Calculated properties

r²SCAN gives Cu2S (dicopper sulfide) (P43212, no. 96) a formation energy of -0.20 eV/atom. Measurements on Cu2S (phase not stated) find a formation enthalpy of -79.5 kJ/mol, or -0.2747 eV/atom (298 K).